First-principles data

| formula | functional | E_f [eV/atom] |
|---|---|---|
| stannite-type Cu2ZnGeTe4 | r²SCAN+rVV10 | -0.20 |